| Formula | Space group | System | Method | Remark | Result |
|---|---|---|---|---|---|
| (100)-oriented monoclinic CrMo8W2 surface | C2/m, #12 | d_slab = 7.6 Å | MACE-MPA-0 (machine-learned potential) | - | surface energy γ 3.48 J/m2 |
| GaAl3As3Sb | P3m1 | (11-20) surface, 4.1 Å film | r²SCAN | - | EA 3.67 eV |
| Zr2N2Se | P63/mmc | Si substituting for N, 1 in 16 | HSE06 | doubtful: it includes the strain energy of another functional's geometry | ΔE_sub 6.80 eV |
| Ba2In | Pnma | (100) surface, 7.8 Å film | r²SCAN | - | surface energy γ 0.47 J/m2 |
| orthorhombic beryllium silicon nitride | - | - | PBEsol | - | heat of formation -1.37 eV/atom |
| Cd3SSeTe | Cc | - | PBEsol | - | effective mass of electrons 0.07 mₑ |
| (110)-oriented tetragonal ordered Ba2.5Ca0.5Mg2 surface | P4/mmm, #123 | d_slab = 12.2 Å | HSE06 | - | work function 2.44 eV |
| trigonal V3NbSr5O15 | P3m1, #156 | - | PET-OMAD-S (machine-learned potential) | - | ω_max(Γ) of the simulation cell 855.6 1/cm |